A (110)-oriented surface of V-Mo compound V5Mo3 (#123) (8.5 Å thin film) was studied in HSE06, where its average DOS within approximately ±0.2 eV of the Fermi level equals 0.691 states/eV per atom.
The (010) surface of NbWAl6 (C2/m) (7.7 Å film) was studied in r²SCAN, where its average DOS within approximately ±0.2 eV of the Fermi level equals 0.407 states/eV per atom.
Within HSEsol, a (001)-oriented surface of Hf-Ta-Mo compound HfTa5Mo6 (#71) (6.8 Å thin film) is found to have an average DOS within approximately ±0.2 eV of the Fermi level of 0.764 states/eV per atom.
a D019 Fe3Ge(10-10) slab (#194) (13.1 Å thin film) was studied in HSE06, where its average DOS within approximately ±0.2 eV of the Fermi level equals 0.321 states/eV per atom, its electron spin polarization in an energy window around EF equals -17.73 % and its max. atomic spin moment ms equals 3.095 μ_B.